{"formula": "ordered In₀.₅Al₀.₅Sb", "sg": "P4̄m2", "case": "germanium atom occupying an antimony lattice site, 1 in 16", "xc": "GGA-PBE", "remark": "doubtful: it includes the strain energy of another functional's geometry", "substitution energy E_sub [eV]": 0.71}
{"formula": "ordered GaP₀.₇₅As₀.₂₅", "sg": "R3m", "case": "tin atom occupying a phosphorus lattice site (site 1 of 3), 1 in 12", "xc": "MACE-MPA-0 (machine-learned potential)", "substitution energy E_sub [eV]": 1.54}
{"formula": "CoNiSi₄", "sg": "R3̄m", "case": "platinum atom occupying a cobalt lattice site, 1 in 4", "xc": "r2SCAN meta-GGA", "remark": "doubtful: it includes the strain energy of another functional's geometry", "substitution energy E_sub [eV]": 0.47}
{"formula": "PtHgIn", "sg": "P3m1", "case": "Ge substituting for In (site 3 of 3), 1 in 12", "xc": "r2SCAN meta-GGA", "remark": "doubtful: it includes the strain energy of another functional's geometry", "substitution energy E_sub [eV]": 0.58}
{"formula": "niobium subcarbide (Nb₂C)", "sg": "P3̄m1", "case": "nitrogen atom occupying a carbon lattice site, 1 in 9", "xc": "MACE-MPA-0 (machine-learned potential)", "substitution energy E_sub [eV]": -0.72}
{"formula": "ordered TaSi₀.₅Ge₀.₅", "sg": "Imm2", "case": "antimony atom occupying a silicon lattice site, 1 in 8", "xc": "r2SCAN meta-GGA", "substitution energy E_sub [eV]": 1.40}
{"formula": "niobium monoxide (NbO)", "sg": "Pm3̄m", "case": "nitrogen atom occupying an oxygen lattice site, 1 in 12", "xc": "SevenNet-0 (machine-learned potential)", "substitution energy E_sub [eV]": 2.39}
{"formula": "GeSi₂", "sg": "P1", "case": "indium atom occupying a silicon lattice site (site 4 of 8), 1 in 16", "xc": "r2SCAN meta-GGA", "substitution energy E_sub [eV]": 1.11}